Calculated properties

- (10-10)-oriented MgPdTeO6 surface (P321): DFT (r2SCAN) surface energy per unit area 1.46 J m-2
- SbBO4 (I4_1/amd): DFT (r2SCAN) cell volume per atom 9.0 Å³/atom
- YNi4Zn (P-6m2): DFT (r2SCAN) density ρ 7.85 g/cm3, formation energy ΔEcp relative to the most competing phases 23 meV/atom, cohesive energy per atom 4.37 eV atom⁻¹, density of states at the Fermi level 0.81 per eV per atom
- LuBiO2 (R-3m): DFT (r2SCAN) net magnetic moment μ 0.00 μB per atom
- T2-MgAl2C2: derived from HSE06, and from the study of doping limits (r2SCAN, against HSE06's band edges) separation of the n-type and p-type Fermi-level pinning energies 2.32 eV
- Pr5InAs4 (Cmcm): r2SCAN+rVV10 bulk modulus B0 70 GPa
- Ag2CdSiTe2Se2 (C2): r2SCAN+rVV10 cell volume per atom 27.9 Å³/atom
- Sc3Ti4WN8 (Cm): DFT (r2SCAN) cell volume per atom 10.2 Å³/atom
- (001)-oriented Sc6Ir2O surface (P2_1/c): DFT (r2SCAN) work function 3.03 eV
- Sc3MgCo4Si4 (Pm): DFT (r2SCAN) site magnetic moment (max.) 0.81 μ_B, magnetization 0.00 T, absolute spin polarisation at the Fermi level 0.00 %, lowest energy among non-FM spin configurations, referenced to FM -27 meV per magnetic atom
- Sc3CdB4Sb2 (P-3m1): DFT (r2SCAN) net magnetic moment μ 0.00 μB per atom
- Cu3ZnRuIr3Te16 (R-3): r2SCAN+rVV10 cell volume per atom 23.5 Å³/atom